- amorphous In-Zn oxide (In:Zn = 1:5), Zn atom (neighbours O at 1.92, 2.05 and 2.05 Å; H at 1.66 Å; nearest metal Zn at 2.72 Å; 1.66 Å from the defect) at an O vacancy holding one H (charge -1; as H on metal; the missing O was bonded to 1 In and 3 Zn; nearest metals Zn at 1.8 Å, Zn at 2.2 Å, In at 2.3 Å, Zn at 2.5 Å and Zn at 3.1 Å): LAK on r²SCAN geometries (remark: such values missed their lab check; a learned potential made the glass; it may ionize in a larger cell; metals trap two of the electrons, and in HSE06 such forms are almost never as stable as charge +1) ⁶⁷Zn NMR quadrupolar coupling parameter C_Q -12.4 MHz, electric field gradient asymmetry parameter 0.76
- InGaZnO4 in the amorphous phase, Zn atom (bonded to 4 O; 2.52 Å from the defect) at interstitial H (charge -1; as H on metal; nearest metals Zn at 1.6 Å, In at 2.0 Å, Zn at 2.5 Å, Zn at 2.5 Å and Ga at 3.0 Å): HSE06 on r²SCAN geometries (remark: such values missed their lab check; a learned potential made the glass; usually not the lowest form at this charge) ⁶⁷Zn NMR quadrupolar coupling parameter C_Q -16.4 MHz
- amorphous indium gallium zinc oxide with an atomic ratio of In:Ga:Zn = 4:2:3, Zn atom (bonded to 4 O; to 5 O without the defect; 2.29 Å from the defect) at an O vacancy (charge +2; the missing O was bonded to 2 In and 2 Zn; nearest metals In at 2.2 Å, Zn at 2.3 Å, Zn at 2.4 Å, In at 2.5 Å and In at 3.4 Å): DFT-r2SCAN (remark: such values missed their lab check; a learned potential made the glass) ⁶⁷Zn NMR quadrupolar coupling parameter C_Q 27.7 MHz, electric field gradient asymmetry parameter 0.31
- non-crystalline Ga-Zn oxide of metal composition Ga:Zn = 1:2, Zn atom (bonded to 5 O at 2.00 to 2.17 Å), undefected host, quenched structure no. 2: r²SCAN with semicore states (remark: such values missed their lab check; a learned potential made the glass) ⁶⁷Zn NMR quadrupolar coupling parameter C_Q 27.4 MHz
- amorphous Ga-Zn oxide (Ga:Zn = 1:1), Zn atom (bonded to 4 O at 1.87 to 2.07 Å), defect-free, quenched sample 2: LAK on r²SCAN geometries (remark: such values missed their lab check; a learned potential made the glass) ⁶⁷Zn NMR quadrupolar coupling parameter C_Q -23.1 MHz
- amorphous indium gallium zinc oxide with an atomic ratio of In:Ga:Zn = 1:1:2, Zn atom (bonded to 4 O at 1.93 to 2.03 Å), undefected host, quenched structure no. 1: HSE06 on r²SCAN geometries (remark: such values missed their lab check; a learned potential made the glass) ⁶⁷Zn NMR quadrupolar coupling parameter C_Q 13.7 MHz
- amorphous indium gallium zinc oxide with an atomic ratio of In:Ga:Zn = 2:1:2, Zn atom (bonded to 5 O at 1.97 to 2.20 Å), undefected host, quenched structure no. 1: r²SCAN with semicore states (remark: such values missed their lab check; a learned potential made the glass; the sign means little, as η is near 1) ⁶⁷Zn NMR quadrupolar coupling parameter C_Q 23.1 MHz
- amorphous In-Zn oxide (In:Zn = 1:3), Zn atom (bonded to 4 O; 3.82 Å from the defect) at an O vacancy (charge +2; the missing O was bonded to 1 In and 3 Zn; nearest metals In at 2.1 Å, Zn at 2.3 Å, Zn at 2.7 Å, Zn at 3.1 Å and Zn at 3.2 Å): DFT-r2SCAN (remark: such values missed their lab check; a learned potential made the glass) ⁶⁷Zn NMR quadrupolar coupling parameter C_Q 16.1 MHz, electric field gradient asymmetry parameter 0.08
- non-crystalline In-Zn oxide of metal composition In:Zn = 1:2, Zn atom (bonded to 4 O at 1.88 to 2.03 Å), undefected host, quenched structure no. 2: r²SCAN with semicore states (remark: such values missed their lab check; a learned potential made the glass; the sign means little, as η is near 1) ⁶⁷Zn NMR quadrupolar coupling parameter C_Q -23.4 MHz
- amorphous indium gallium zinc oxide with an atomic ratio of In:Ga:Zn = 1:3:6, Zn atom (neighbours O at 1.95, 1.96 and 1.97 Å; H at 1.64 Å; nearest metal Zn at 2.77 Å; 1.64 Å from the defect) at interstitial H (charge -1; as H on metal; nearest metals Zn at 1.6 Å, Zn at 1.7 Å, Ga at 2.3 Å, Zn at 2.9 Å and Zn at 3.0 Å): LAK on r²SCAN geometries (remark: such values missed their lab check; a learned potential made the glass; usually not the lowest form at this charge) ⁶⁷Zn NMR quadrupolar coupling parameter C_Q 19.3 MHz, electric field gradient asymmetry parameter 0.35
- amorphous indium gallium zinc oxide with an atomic ratio of In:Ga:Zn = 2:1:3, Zn atom (bonded to 5 O; to 4 O without the defect; 3.22 Å from the defect) at an O vacancy holding one H (charge +1; as H on metal; the missing O was bonded to 2 In and 2 Zn; nearest metals In at 1.9 Å, Zn at 1.9 Å, In at 2.4 Å, Zn at 2.4 Å and Zn at 3.7 Å): DFT-r2SCAN (remark: such values missed their lab check; a learned potential made the glass) ⁶⁷Zn NMR quadrupolar coupling parameter C_Q -17.6 MHz, electric field gradient asymmetry parameter 0.22
- amorphous In-Ga-Zn oxide (In:Ga:Zn = 1:1:4), Zn atom (bonded to 4 O; 3.89 Å from the defect) at an O vacancy holding one H (charge +1; as H on metal; the missing O was bonded to 1 In and 2 Zn; nearest metals Zn at 1.8 Å, In at 2.0 Å, Zn at 3.0 Å, Zn at 3.1 Å and Ga at 3.1 Å): LAK on r²SCAN geometries (remark: such values missed their lab check; a learned potential made the glass) ⁶⁷Zn NMR quadrupolar coupling parameter C_Q 22.1 MHz
- amorphous In-Ga-Zn oxide (In:Ga:Zn = 3:1:1), Zn atom (bonded to 4 O; to 5 O without the defect; 2.43 Å from the defect) at an O vacancy holding one H (charge +1; as H on metal; the missing O was bonded to 1 In and 3 Zn; nearest metals Zn at 2.0 Å, Zn at 2.1 Å, Zn at 2.4 Å, In at 2.5 Å and In at 3.0 Å): HSE06 on r²SCAN geometries (remark: such values missed their lab check; a learned potential made the glass) ⁶⁷Zn NMR quadrupolar coupling parameter C_Q -20.7 MHz
- non-crystalline Ga-Zn oxide of metal composition Ga:Zn = 2:1, Zn atom (bonded to 4 O; 3.83 Å from the defect) at interstitial H (charge +1; as a hydroxyl; nearest metals Ga at 2.2 Å, Ga at 2.3 Å, Ga at 2.6 Å, Ga at 2.8 Å and Ga at 3.4 Å): DFT-r2SCAN (remark: such values missed their lab check; a learned potential made the glass) ⁶⁷Zn NMR quadrupolar coupling parameter C_Q 23.7 MHz, electric field gradient asymmetry parameter 0.27
- non-crystalline In-Zn oxide of metal composition In:Zn = 1:1, Zn atom (bonded to 4 O; 2.66 Å from the defect) at interstitial H (charge -1; as a hydroxyl; nearest metals Zn at 2.7 Å, In at 2.7 Å, In at 2.8 Å, Zn at 2.8 Å and In at 3.0 Å): DFT-r2SCAN (remark: such values missed their lab check; a learned potential made the glass; it may ionize in a larger cell; metals trap two of the electrons, and in HSE06 such forms are almost never as stable as charge +1; includes a lasting rearrangement of the glass; the sign means little, as η is near 1) ⁶⁷Zn NMR quadrupolar coupling parameter C_Q 26.1 MHz, electric field gradient asymmetry parameter 0.91
- non-crystalline Ga-Zn oxide of metal composition Ga:Zn = 1:5, Zn atom (bonded to 3 O; to 4 O without the defect; 1.63 Å from the defect) at an O vacancy holding one H (charge -1; as H on metal; the missing O was bonded to 4 Zn; nearest metals Zn at 1.4 Å, Zn at 1.6 Å, Zn at 1.8 Å, Zn at 2.2 Å and Zn at 3.6 Å): LAK on r²SCAN geometries (remark: such values missed their lab check; a learned potential made the glass; metals trap two of the electrons, and in HSE06 such forms are almost never as stable as charge +1) ⁶⁷Zn NMR quadrupolar coupling parameter C_Q -11.1 MHz
- non-crystalline In-Zn oxide of metal composition In:Zn = 2:1, Zn atom (bonded to 4 O at 1.88 to 2.08 Å), undefected host, quenched structure no. 2: LAK on r²SCAN geometries (remark: such values missed their lab check; a learned potential made the glass) ⁶⁷Zn NMR quadrupolar coupling parameter C_Q 32.6 MHz
- amorphous indium gallium zinc oxide with an atomic ratio of In:Ga:Zn = 5:1:6, Zn atom (bonded to 5 O at 2.00 to 2.24 Å), undefected host, quenched structure no. 4: DFT-r2SCAN (remark: such values missed their lab check; a learned potential made the glass) ⁶⁷Zn NMR quadrupolar coupling parameter C_Q 17.6 MHz, electric field gradient asymmetry parameter 0.49
- amorphous In-Ga-Zn oxide (In:Ga:Zn = 3:1:2), Zn atom (bonded to 4 O at 1.89 to 2.17 Å), defect-free, quenched sample 7: DFT-r2SCAN (remark: such values missed their lab check; a learned potential made the glass) ⁶⁷Zn NMR quadrupolar coupling parameter C_Q -24.8 MHz, electric field gradient asymmetry parameter 0.70
- amorphous indium gallium zinc oxide with an atomic ratio of In:Ga:Zn = 2:1:1, Zn atom (bonded to 5 O; 2.74 Å from the defect) at an O vacancy (charge 0; the missing O was bonded to 2 In and 1 Ga; nearest metals Ga at 1.6 Å, In at 1.9 Å, In at 2.6 Å, Zn at 2.7 Å and Zn at 2.9 Å): DFT-r2SCAN (remark: such values missed their lab check; a learned potential made the glass) ⁶⁷Zn NMR quadrupolar coupling parameter C_Q 9.0 MHz, electric field gradient asymmetry parameter 0.19